First-principles data

cubic samarium yttrium sulfide Sm3YS4 (Pm-3m, no. 221) by GGA-PBEsol -> PBEsol energy gap between non-f states at the valency found in the Hubbard-I limit 0.0 eV